Computed values

r2SCAN on HSE06 geometries gives Ru$_\text{i}$ in α-GaN (charge +1, spin 1/2, about Cs symmetry, nucleus: Ru with 6 N at 2.21 to 2.50 Å and 6 Ga at 2.28 to 2.69 Å, part of the defect and with the most spin) (remark: transition-metal guests' couplings missed their lab check; this charge is never the stable one; the orbital term is left out, and may be large) an isotropic ¹⁰¹Ru hyperfine coupling a of 53.5 MHz and an axial ¹⁰¹Ru hyperfine coupling b (A∥ = a + 2b) of -27.3 MHz.

PBEsol on HSE06 geometries predicts that Ru$_\text{Ti}$ in rutile O$_{2}$Ti (charge +2, spin 1, about C2 symmetry, nucleus: Ru with 6 O at 1.80 to 2.07 Å, part of the defect and with the most spin) (remark: transition-metal guests' couplings missed their lab check; the orbital term is left out, and may be large) has an isotropic ¹⁰¹Ru hyperfine coupling a of 43.8 MHz and an axial ¹⁰¹Ru hyperfine coupling b (A∥ = a + 2b) of -13.9 MHz.

PBEsol on HSE06 geometries predicts that Ru on Al's site in wurtzite AlN (space group P63mc) (charge +2, spin 1/2, about Cs symmetry, nucleus: Ru with 4 N at 1.86 to 1.96 Å, part of the defect and with the most spin) (remark: transition-metal guests' couplings missed their lab check; the orbital term is left out, and may be large) has an isotropic ¹⁰¹Ru hyperfine coupling a of 36.4 MHz and an axial ¹⁰¹Ru hyperfine coupling b (A∥ = a + 2b) of -27.1 MHz.

hybrid DFT (HSE06) gives Ru$_\text{Al}$ in α-Al$_{2}$O$_{3}$ (space group #167) (charge +1, spin 1, about C1 symmetry, nucleus: Ru with 6 O at 1.93 to 1.99 Å, part of the defect and with the most spin) (remark: transition-metal guests' couplings missed their lab check; the orbital term is left out, and may be large) an isotropic ¹⁰¹Ru hyperfine coupling a of 74.6 MHz and an axial ¹⁰¹Ru hyperfine coupling b (A∥ = a + 2b) of -19.9 MHz.